a fit to the RPA's screening (on r2SCAN's bands) run on tetragonal CdBe₄Te₅ (I4̄) finished: inverse range of the screening = 1.20 Å⁻¹